With QSGW, we obtain for PbI<sub>2</sub>Cl<sub>2</sub> in C2/c a minimum direct band gap (QSGW) of 3.54 eV. Calculations on Mg<sub>6</sub>GeO<sub>8</sub> in Fm-3m with QSGW yield a minimum direct band gap (QSGW) of 9.07 eV.